First-principles data

Crystal & Symmetry & Case & Theory & Remark & Result \\
\hline
Cu(111) surface carrying 9.1 adsorbed oxygen atoms per nm², with no termination before adsorption & - & in-plane supercell area: 0.66 nm2 & r²SCAN+rVV10 & a rebuilt layer, which a real surface needn't reach; from a provisional projection & mean ICOHP of the intact back bonds to Cu before the modification (lifted surface Cu bonded to 2 O of the added atoms) -0.92 eV; mean ICOHP of the intact back bonds to Cu after the modification (lifted surface Cu bonded to 2 O of the added atoms) -0.38 eV \\
gas-phase reaction Ge(acac)2 → Ge(acac) + acac & - & acac: acetylacetonato & r²SCAN-D4//PBE0-D3(BJ) & not checked against measurements & bond dissociation enthalpy at 298 K 333.2 kJ/mol \\
monoclinic ZrO2 & P21/c & C on O's site, on the 4e site with 3 Zr + 1 O neighbours at a mean 2.21 Å & r²SCAN with HSE06 band edges & an unsure finite-size correction; the host's gap may be too narrow & transition level above valence band (+6/+4) 2.25 eV; transition level below conduction band (+6/+4) 2.96 eV; transition level above valence band (+4/+3) 2.39 eV; transition level below conduction band (+4/+3) 2.82 eV \\
NH3/wz-ZnO(10-10), hydroxylated (terminal OH: 3.0 nm⁻², bridging OH: 3.0 nm⁻², H2O: 3.0 nm⁻²) & - & adsorbed as the whole molecule, 0.75 per square nanometre & rev-vdW-DF2//r²SCAN+rVV10 & not checked against measurements & adsorption energy (negative if bound) -0.52 eV \\
gas-phase reaction Al(C2H5)3 + CH3OH → Al(C2H5)2(CH3O) + C2H6 & - & - & ωB97X-D3(BJ) & - & Al-O distance (new bond in the first product) 1.70 Å; Al-O Mayer bond order (new bond in the first product) 1.13; Hirshfeld charge on the Al in the first product 0.60 e; H-C distance (new bond in the second product) 1.10 Å; H-C Mayer bond order (new bond in the second product) 0.98 \\
Ag cluster with 2 atoms on Co(0001) & - & lowest-energy structure found, unreacted with the surface & r²SCAN+rVV10 & this method missed its lab check & binding energy per atom against isolated adatoms (positive if bound) 0.06 eV; energy to detach one atom as an isolated adatom 0.12 eV; energy per atom relative to the bulk metal 0.28 eV; binding energy per atom against free atoms (positive if bound) 2.89 eV \\
Ga & Cmcm & - & TASK & not checked against measurements; the lattice has imaginary phonons at 295 K in one or more functionals & Fermi surface area summed over both spins 41.6 Å⁻²; mean Fermi velocity 17.8 ×10⁵ m/s; density of states at the Fermi level 0.284 states/(eV atom) \\
individual Hf atom on a free-standing 1H-TaS2 membrane with a single-atom Ta vacancy & - & - & r²SCAN+rVV10 on rev-vdW-DF2 geometries & not checked against measurements; leaving the opening costs more; noisy, as this method makes the sheet falsely magnetic & barrier to pass through the sheet from its deepest site 4.13 eV \\
clean Si(001)-2x1 & - & reaction H2O(g) → OH* + H* (dissociative adsorption) at neighbouring atoms of two dimers in one row (bare Ge and bare Ge), 2.36 nm² simulation cell & r²SCAN+rVV10 & - & O-Ge distance at the transition state (a bond that the reaction forms) 1.94 Å; H-Ge distance at the transition state (a bond that the reaction forms) 1.75 Å; O-H distance at the transition state (a bond that the reaction breaks) 1.45 Å; lower bound on the transition state's imaginary frequency 1116 cm-1 \\
β-Si3N4 & P63/m & C on N's site next to interstitial O, charge +2, C1 symmetry, atom: the defect's C, with 1 O, 1 N and 1 Si as neighbours & DFT-r2SCAN & - & on-site force constant (stiffest axis, with all other atoms held) 48.5 eV/Å²; on-site force constant (middle axis, with all other atoms held) 33.0 eV/Å²; on-site force constant (softest axis, with all other atoms held) 8.37 eV/Å² \\
short-circuited W(110)/Pca2_1-Hf0.5Zr0.5O2(001)/W(110) heterostructure & - & 8-cation-layer monodomain film, cation-ordered, sharp interfaces, bcc W electrodes strained to the film lattice, 1/2 excess O per terminal cation at the top interface, P referenced to cubic fluorite and directed toward the top electrode & PBEsol on r²SCAN+rVV10 geometries & not checked against measurements & shift of the top interface's electron barrier from the stoichiometric interface's -0.44 eV \\
[MoOF3(H2O)2] (solvent: water) & - & spin-1/2, in a distorted octahedral environment & ωB97M-V/SMD//B3LYP-D4 with no outer waters & - & intrinsic atomic orbital charge on Mo 1.93 e; mean intrinsic atomic orbital charge per F ligand -0.59 e; intrinsic atomic orbital charge on the oxo ligand -0.50 e; mean intrinsic atomic orbital charge per water ligand 0.17 e; intrinsic atomic orbital charge on the most positive H 0.452 e; spin population on Mo 0.95 \\
non-crystalline In–Ga–Zn oxide with [In]:[Ga]:[Zn] = 1:2:1 & - & O atom (bonded to 1 In and 2 Ga; 3.52 Å from the defect) at interstitial H (charge +1; as a hydroxyl; nearest metals Zn at 2.5 Å, Zn at 2.5 Å, Zn at 2.5 Å, Ga at 3.2 Å and Ga at 3.2 Å) & LAK on r²SCAN geometries & such values missed their lab check; a learned potential made the glass & quadrupole coupling C_Q of ¹⁷O 5.49 MHz \\
an As dangling bond (backed by two Ga) with added Cl near the interface of Al2O3 on As-terminated GaAs(001) & - & 0.7 Å into the GaAs from interface 1, the upper As-terminated (001) face of GaAs against Al2O3 & DFT-HSE06 & one site in one model; the site was built around H, so may be tight; a lower structure may be missing; the passivant doesn't stay bonded at the defect; the defect moves or rebonds away from this site; not checked against measurements & passivation reaction energy (negative if exothermic) exchanging atoms with Cl2 molecules (Fermi level at mid-gap of GaAs) -2.10 eV; passivation reaction energy (negative if exothermic) from HCl, releasing 1/2 H2 (Fermi level at mid-gap of GaAs) -1.12 eV \\
gas-phase ion-pair formation e⁻ + IrMeF3 → IrMeF2⁺ + F⁻ + e⁻ & - & - & r²SCAN-D4//ωB97X-D3(BJ) & not checked against measurements; a ground state's spin is unsure & thermochemical threshold energy at 0 K 9.50 eV \\
bare NiSi(010), in the setting Pnma, whose b is the shortest axis & - & etch step CCl4(g) → CCl2 (on 2 Ni) + 2 Cl (each on 1 Si), where the CCl2 is held only through its Cl, with no bond from its C to the surface (CCl4 breaking its C-Cl bond), 1.13 nm² cell & transition-state theory on rev-vdW-DF2//r²SCAN+rVV10 & not checked against measurements; the surface is metastable, as it has a lower form & log10 of the rate constant of crossing the barrier in s⁻¹ (from the adsorbed state, 25 °C) 10.8; log10 of the rate constant of crossing the barrier in s⁻¹ (from the adsorbed state, 250 °C) 11.6; log10 of the rate constant of crossing the barrier in s⁻¹ (from the adsorbed state, 600 °C) 12.1 \\